Simulation summary

| compound | symmetry | theory | theoretical minimum direct band gap [eV] | experimental value |
|---|---|---|---|---|
| CaCl2 | Fm-3m | DFT (PBEsol) | 4.704 | CaCl2 (Pnnm): band gap 10.5 eV (single crystal, XPS and quantum yield) |